Computed values

| Compound | Symmetry | System | Method | Result |
|---|---|---|---|---|
| Li2ZnSi | F-43m | - | HSE06 | computed smallest direct gap 1.772 eV |
| CdGeBr4 | C2/m | - | HSE06 | computed smallest direct gap 3.599 eV |
| Ca2GeF8 | C2/m | in the unit cell of Sr2GeF8 | evGW0@r2SCAN | computed smallest direct gap 10.36 eV |
| GeSi5 | C222 | (001)-plane biaxial strain: +1.5% | GW (G₀W₀@HSE06) | computed smallest direct gap 1.069 eV |
| C7H6ClNO2 | P-1 | 3 GPa | optB86b-vdW | computed smallest direct gap 3.343 eV |
| CaSn2Te3 | P-3m1 | - | PBEsol | computed smallest direct gap 0.478 eV |
| NaBa2O6At | Fm-3m | -1.2% [001] uniaxial strain | DSH | computed smallest direct gap 4.469 eV |
| Cu2InAlS2Se2 | P1 | 4.5 GPa | HSE06 | computed smallest direct gap 1.989 eV; directionally averaged hole effective mass (harmonic mean) 0.477 mₑ |
| Y2CuAgO4 | P-6m2 | - | mBJ | computed smallest direct gap 2.835 eV |
| BeCuGaSe3 | Cc | (001)-plane biaxial strain: +0.5% | HSE06 | computed smallest direct gap 2.112 eV; ΔE vs. the undeformed cell 0.470 meV/atom; mean biaxial stress (tension positive) 0.659 GPa |
| Cu2GeS2Te | Imm2 | - | HSE06 | computed smallest direct gap 1.327 eV |
| CsAu | Pm-3m | at 8 GPa | PBE0@PBE | computed smallest direct gap 1.111 eV |